DFT results

Formula  Case  Method  Remark  Result
an O vacancy with added N near the interface of amorphous Al2O3 on monolayer MoS2  1.5 Å into the amorphous Al2O3 from interface 1  TASK  one site in one model; the glass itself may hold the carrier; includes a wider rearrangement of the stack; its depth differs with its charge; the same calculation in HSE06 missed its lab check  transition level above valence band of monolayer MoS2 (+1/0) 0.21 eV
an O dangling bond (backed by two Hf) near the interface of amorphous HfO2 on monolayer MoS2  1.2 Å into the amorphous HfO2 from interface 2  HISS  one site in one model; a metastable level in HSE06; the same calculation in HSE06 missed its lab check  transition level above valence band of monolayer MoS2 (0/-1) 0.28 eV
interstitial H near the interface of amorphous SiO2 on monolayer MoS2  7.7 Å into the amorphous SiO2 from interface 2, bonded to 1 O at charge +1, bonded to 1 Si at charge -1  r2SCAN+rVV10  one site in one model; one charge is only metastable; the same calculation in HSE06 missed its lab check  transition level above valence band of monolayer MoS2 (+1/0) 2.36 eV